Calculated properties

A nanosheet of In<sub>4</sub>Ga<sub>2</sub>SeS<sub>5</sub> was studied in DFT-PBE, where its mixing energy relative to isostructural In<sub>2</sub>GaSe<sub>3</sub> and In<sub>2</sub>GaS<sub>3</sub> sheets equals -0.520 meV per atom.